When LaCoN3 [C2/m, No. 12] is calculated with hybrid DFT (HSE06), the calculated smallest direct gap is 1.81 eV and the bandgap calculated with spin–orbit coupling (SOC) is 1.36 eV.
We ran B3LYP on SiSe [Cmcm, No. 63] and found that its ΔHf is -0.34 eV atom⁻¹.
When CuAsTe [Pnma, No. 62] is calculated with rev-vdW-DF2, the ΔHf is -0.01 eV atom⁻¹.
When a (001)-oriented Cs2In7Sb surface [P-4m2, No. 115] is calculated with DFT (r2SCAN), the specific surface energy is 0.42 J/m^2.
When Ba2Rh2Sn [C2/c, No. 15] is calculated with r²SCAN+rVV10, from the Fermi surface, the mean intraband plasma frequency is 2.54 eV.
When Cs2SiSe3 [C2/m, No. 12] is calculated with r²SCAN+rVV10, the BTE-calculated LTC along the a axis at room temperature using r2SCAN is 0.33 W/(m K), the r2SCAN lattice thermal conductivity κL in the b direction at room temperature from the phonon Boltzmann equation is 0.66 W/(m K), the lattice contribution to the c-axis thermal conductivity at room temperature from Boltzmann transport theory at the r2SCAN level is 0.33 W/(m K), the phonon mean free path at 50% cumulative lattice thermal conductivity at room temperature (BTE, r2SCAN) is 5.5 nm, the isotropic average of the lattice thermal conductivity tensor at room temperature without isotopic disorder (phonon Boltzmann equation, r2SCAN meta-GGA) is 0.47 W/(m K) and the r2SCAN BTE 4ph share of heat-carrying phonon scattering at room temperature is 27.2 %.
We ran hybrid DFT (HSE06) on NaCa2PrF8 [I4/mmm, No. 139] (remark: 4f levels left out) and found that its calculated smallest direct gap is 9.24 eV.
When Mg3VO4 [P2/c] is calculated with Boltzmann equation in r²SCAN+U, the average frequency-normalised phonon broadening at room temperature from r2SCAN+U Boltzmann transport calculations is 0.66 %.
We ran r²SCAN, quasi-harmonic to first order on KEuMo2O8 [P-1, No. 2] and found that its r²SCAN orientation-averaged coefficient of linear thermal expansion at room temperature is 17.4 10⁻⁶/K, its linear thermal expansivity α averaged from 300 K to 1000 K using the r2SCAN meta-GGA is 18.6 10⁻⁶/K, its thermodynamic Gruneisen parameter γth at room temperature from the r2SCAN meta-GGA is 1.16 and its r2SCAN thermal pressure coefficient at room temperature is 2.53 MPa/K.
When Sr3PtZn3 [C2/m, No. 12] is calculated with DFT (r2SCAN), the net magnetization is 0.00 μB/atom.
When ScNi2Ge [P63/mmc, No. 194] is calculated with anisotropic Eliashberg theory in r²SCAN, the r2SCAN superconducting critical temperature from the anisotropic Eliashberg equations is 0.0 K.
When KB6 [Pm-3m, No. 221] is calculated with DFT (r2SCAN), the V/N is 10.7 Å³/atom.
When Mg3MoN4 [Pmn21] (gap: G0W0, wavelength: 193, period: 100, width: 30, height: 150) is calculated with r²SCAN with the gap of G₀W₀@r²SCAN, with independent particles, the film refractive index at 193 nm is 2.57 and the optical constant k of the film at 193 nm is 0.93.
We ran DFT (r2SCAN) on RePO5 [C2/c, No. 15] (remark: without spin-orbit coupling) and found that its calculated band-gap energy is 0.15 eV.
When Sr2CuO2Cl [R-3m, No. 166] is calculated with DFT (r2SCAN), the BTE-calculated LTC along the a axis at room temperature using r2SCAN is 4.88 W/(m K), the r2SCAN lattice thermal conductivity κL in the b direction at room temperature from the phonon Boltzmann equation is 4.88 W/(m K), the lattice contribution to the c-axis thermal conductivity at room temperature from Boltzmann transport theory at the r2SCAN level is 3.97 W/(m K), the phonon mean free path at 50% cumulative lattice thermal conductivity at room temperature (BTE, r2SCAN) is 17.6 nm, the isotropic average of the lattice thermal conductivity tensor at room temperature without isotopic disorder (phonon Boltzmann equation, r2SCAN meta-GGA) is 4.62 W/(m K) and the r2SCAN BTE 4ph share of heat-carrying phonon scattering at room temperature is 13.0 %.
When half-Heusler TiPtGe [F-43m] is calculated with DFT (r2SCAN), the ε_elec from r2SCAN is 17.45.
When ferropseudobrookite (FeTi2O5) is calculated with r²SCAN+U, the Λ50 (r2SCAN+U phonon BTE, 300 K) is 54.2 nm, the four-phonon scattering fraction for heat-carrying modes at room temperature from the Boltzmann transport equation with r2SCAN+U is 8.3 % and the Δκ_lat/κ_lat on full isotopic enrichment of every element (r2SCAN+U, 300 K) is 0.24 %.
We ran r²SCAN, from the optical spectrum on LiMgPtGe [F-43m, No. 216] and found that its Drude plasma energy ħω_p is 6.45 eV.
When PbTaS2 [P63/mmc, No. 194] is calculated with DFT (r2SCAN), the rms electron velocity at the Fermi level is 7.44 10⁵ m/s, the plasma energy along the a direction is 5.14 eV, the unscreened plasma frequency along b is 5.14 eV and the c-axis plasma energy ħω_p is 2.69 eV.
We ran PBEsol, for the best-conducting or the mean polarisation on Ti2NbBi [P42/mmc] (wavelength: 633, thickness: 10) (remark: above a zero of ε1 at 1.13 eV that is too damped to count) and found that its Epl of the lowest plasmon mode (best-conducting or average polarization) is 17.80 eV.
We ran DFT (r2SCAN) on ScTi2N3 [P-3m1, No. 164] (spin-orbit: if heavy) and found that its lowest principal value of ρe-ph at room temperature from r2SCAN with any correction for spin-orbit interaction is 23.94 μΩ·cm, its resistivity anisotropy ρ_max/ρ_min (r2SCAN, with any spin-orbit correction) is 1.56, its phonon contribution to the resistivity at 77 K from Ziman's formula with the r2SCAN functional and any spin-orbit coupling (SOC) correction is 2.01 μΩ·cm, its phonon-limited temperature coefficient of resistivity α (300 K) is 0.449 % per K, its electron transport relaxation time τtr at room temperature (Drude model, r2SCAN, incl. any SOC correction) is 6.9 fs and its r²SCAN intraband plasma frequency with spin-orbit coupling correction, if any is 5.12 eV.
We ran DFT (r2SCAN) on ThTc2Al10 [Cmcm, No. 63] and found that its spin polarization of the current (negative for minority spin) is 0.00 %, its minimum plasma energy ħω_p over all directions is 1.93 eV, its maximum directional plasma frequency ωp,max is 2.40 eV, its resistivity × mean free path (ρλ) is 31.4 10⁻¹⁶ Ω m², its ρλ along the best axis is 29.0 10⁻¹⁶ Ω m² and its resistivity scaling figure of merit ρ0 × λ (worst axis) is 35.8 10⁻¹⁶ Ω m².
When orthorhombic Cu2CdGeS4 is calculated with DFT (r2SCAN), the ε_elec from r2SCAN is 7.79.
When MnAsO4 [P21/c, No. 14] is calculated with r²SCAN+U, the incompressibility is 73 GPa.
When a (21-30)-oriented wurtzite BP surface [P63mc, No. 186] is calculated with r²SCAN+rVV10, the specific surface energy is 1.94 J/m^2.
We ran r²SCAN+U on spinel Ni2GeO4 (remark: without scattering by spins) and found that its κL along a at room temperature (BTE, r2SCAN+U) is 37.13 W/(m K), its lattice thermal conductivity along the b axis at room temperature (BTE, r2SCAN+U) is 37.13 W/(m K), its c-axis lattice thermal conductivity at room temperature from the Boltzmann transport equation with r2SCAN+U is 37.13 W/(m K), its maximum directional κL at room temperature from the r2SCAN+U phonon Boltzmann transport equation is 37.13 W/(m K) and its average κL at room temperature without isotope scattering (r2SCAN+U, phonon BTE) is 38.38 W/(m K).
We ran DFT (r2SCAN) on D03 Fe3Co and found that its crystallographic density Dx is 8.22 g cm⁻³, its decomposition energy ΔEd (compound minus competing phases) is 17 meV/atom, its cohesion energy is 4.79 eV atom⁻¹ and its density of states at the Fermi level is 0.32 per eV per atom.
We ran DFT (r2SCAN) on V5GaC2 [Immm, No. 71] and found that its shear modulus μ is 114 GPa and its Young's modulus E is 294 GPa.
When Mg3TeO6 [R-3] is calculated with r²SCAN+rVV10, the V/N is 10.9 Å³/atom.
When Sc3MgO [Pm-3m, No. 221] is calculated with anisotropic Eliashberg theory in r²SCAN, the anisotropic Migdal–Eliashberg critical temperature Tc (r²SCAN, SOC-corrected where applicable) is 0.0 K.
When a (10-12)-oriented Dy2Sc surface [P63/mmc, No. 194] is calculated with r²SCAN+rVV10, the specific surface energy is 1.28 J/m^2.
When Ho3RuC4 [Immm, No. 71] is calculated with DFT (r2SCAN), the V/N is 13.6 Å³/atom.